Calculated properties

[r²SCAN+SOC] strontium palladium copper antimonide (Sr2Pd3CuSb4) in P-4m2, No. 115: density of states N(E) averaged over approximately E_F ± 0.4 eV = 0.381 states/eV per atom